At the r2SCAN meta-GGA level, Ge3O8Sn (space group C2/m) (-2% uniaxial strain along [100]) shows a theoretical energy band gap of 2.13 eV. According to PET-MAD-S 1.6 (machine-learned potential), CuLi2S4Ta (space group Pc) has a formation enthalpy of -1.16 eV/atom.